Simulation summary

Se₂S (space group No. 5) ((001) plane strained biaxially by -2%) was studied in PBE+D3(BJ), where its average volume per atom equals 23.2 Å^3/atom.
Within PBEsol, CoNiGeSi (space group No. 6) (uniaxial strain ∥ [001]: -1%) is found to have an average volume per atom of 12.2 Å^3/atom.
ordered AlP₀.₄As₀.₆ (space group No. 160) ((0001) plane strained biaxially by -0.5%) was studied in GFN1-xTB (tight binding), where its average volume per atom equals 21.3 Å^3/atom.
β-LiAl was studied in PBE, where its average volume per atom equals 16.1 Å^3/atom.
Sr₂TiPbO₆ (space group No. 123) (at 3 GPa) was studied in PBEsol, where its average volume per atom equals 13.6 Å^3/atom.
Sr₂HfZrO₆ (space group No. 225) was studied in SevenNet-0+D3(BJ) (machine-learned potential), where its average volume per atom equals 14.3 Å^3/atom.
Within SevenNet-l3i5 (machine-learned potential), Rb₃CsCl₃I (space group No. 221) (uniaxial strain ∥ [110]: +2%) is found to have an average volume per atom of 43.7 Å^3/atom.
Within SevenNet-0 (machine-learned potential), TaNbP2 (space group P3m1) (remark: doubtful: it relaxed to a cell whose proportions differ from the given one's by over 8%) is found to have an average volume per atom of 18.4 Å^3/atom.